DFT results

Ir in place of one Rh atom 0.7 Å below the stepped Rh(211) surface was studied in rev-vdW-DF2, where its z(Ir) − z(top atoms of clean surface) equals -0.75 Å, its Ir offset from the lattice site equals 0.03 Å, its nearest-neighbor Ir–Rh distance equals 2.63 Å, its partial charge on Ir from Bader analysis equals -0.13 e and its largest atomic displacement in the host lattice equals 0.02 Å.
As on Al's site at the As core of the 90° Shockley partial in Al1 As1 in F-43m (Burgers vector 1/6⟨112⟩, line along ⟨110⟩, glide plane (111), core structure: glide set, with the double-period reconstruction, one defect per 16.1 Å of line) was studied in dielectric-dependent r2SCAN hybrid on r2SCAN geometries (remark: the same calculation in r2SCAN missed its lab check in Si), where its Eb to the dislocation (Eb > 0 attractive), EF at midgap, q_core = 0, q_bulk = +1 equals 1.00 eV.